[r²SCAN+rVV10] ordered Cd0.5Zn0.5Te (R3m): V/N = 31.3 Å3/atom
[r2SCAN] Ni2CuAl (P4/mmm): V/N = 11.2 Å3/atom
[r²SCAN+rVV10] AsV (I4_1md): V/N = 15.0 Å3/atom
[r²SCAN+rVV10] BiSTe (C2/m): V/N = 30.4 Å3/atom
[r²SCAN+rVV10] Cl2CsHg2 (P4/mmm): V/N = 35.0 Å3/atom
[r2SCAN] Hf5N8Sc3 (R-3m): V/N = 11.5 Å3/atom
[r2SCAN] La7N14SrZr6 (R-3): V/N = 15.1 Å3/atom
[r²SCAN+rVV10] In3Te2 (P-3m1): V/N = 30.4 Å3/atom